DFT results

Compound  Space group  Functional  Remark  Result  observed
La2Cu2In  Pbam, No. 55  DFT (r2SCAN)  -  E_form -0.4 eV/atom  -
YCoSi3  Cmmm, No. 65  DFT (r2SCAN)  -  bare Drude plasma energy 3.77 eV; smallest principal Drude plasma energy ħω_p 2.82 eV; first (lowest) plasmon energy 17.63 eV; absorptance averaged over the solar spectrum in the opaque limit 51 %; T_lum (film thickness 10 nm) 31 %; width of the photon-energy range with hyperbolic dispersion 0.00 eV  -
Hf4CuP  P4/mcc, No. 124  DFT (r2SCAN)  -  computed Eg (with SOC) 0.00 eV  -
Y4SnTeSe2  P2/m  r2SCAN+rVV10  -  bare Drude plasma energy 3.74 eV; smallest principal Drude plasma energy ħω_p 3.51 eV; first (lowest) plasmon energy 15.98 eV; absorptance averaged over the solar spectrum in the opaque limit 57 %; T_lum (film thickness 10 nm) 46 %; width of the photon-energy range with hyperbolic dispersion 0.00 eV  -
WRh5  Amm2  DFT (r2SCAN)  -  E_form -0.1 eV/atom  -
YPd5S  P4/mmm, No. 123  DFT (r2SCAN)  -  volume per atom 17 Å³/atom  -
DyTmH2Cl4  P-6m2  r2SCAN+rVV10  -  NN Dy–H separation 2.12 Å; NN Tm–H separation 2.12 Å; NN Tm–Cl separation 2.74 Å; NN Dy–Cl separation 2.76 Å  -
KCdCoCl5  C2/c, No. 15  r2SCAN+U+rVV10  -  3p orbital population per Cl atom (occupied states) 5.7; occupied Cl 3p band center relative to the valence band maximum -1.66 eV  -
Ba2RhCu2  R-3m  r2SCAN+rVV10  elastically unstable  elastic stiffness C11 78.9 GPa; elastic stiffness C12 51.9 GPa; elastic stiffness C13 -0.3 GPa; elastic stiffness C33 33.3 GPa; elastic stiffness C44 -2.3 GPa; elastic stiffness C14 -1.8 GPa  -
Hf2Cr3Si  R-3m, No. 166  DFT (r2SCAN)  -  Cr–Cr nearest-neighbor distance 2.49 Å; NN Cr–Si separation 2.53 Å; NN Hf–Cr separation 2.92 Å  -
Sc5Ni4Pt  P4/mmm, No. 123  DFT (r2SCAN)  -  mean Sc Bader volume 10.7 Å3; mean Ni Bader volume 20.5 Å3; mean Pt Bader volume 24.8 Å3  -
BaZnBe2F8  C2/m, No. 12  DFT (r2SCAN)  -  electron effective mass for density of states calculations 0.60 m_0; effective DOS Nc (T = 300 K) 1.2e+19 cm⁻³; ΔE to next CB 1.61 eV; effective mass (holes) 24 m_0; valence-band density-of-states effective mass 29 m_0; effective DOS Nv (T = 300 K) 3.8e+21 cm⁻³  -
Cu2MgO4  Fd-3m, No. 227  DFT (r2SCAN)  -  EFG asymmetry parameter η at the O site 0.00; magnitude of CQ(O) 1.03 MHz; highest ν_NQR(O) 0.309 MHz  -
C4H6AgN3O5  Pnma, No. 62  r2SCAN + spin-orbit coupling  -  energy separation of the spin-split valence bands 0.00 meV; spin-splitting parameter α of the valence band 0.00 eV Å; conduction-band spin splitting 0.00 meV; conduction-band spin-splitting constant α 0.00 eV Å  -
La2YScSb4  P2/m, No. 10  r2SCAN+rVV10  -  volume per atom 31 Å³/atom  -
MgTi2O5  Cmcm, No. 63  DFT (r2SCAN)  -  dE_g/dP -23.3 meV/GPa; computed dE_g/d ln V 2.27 eV; computed direct-gap volume deformation potential aV 2.30 eV; bulk modulus 97.5 GPa  bulk modulus 158 GPa (karrooite (pseudobrookite type), disordered cations, K' fixed at 4, high-pressure X-ray diffraction)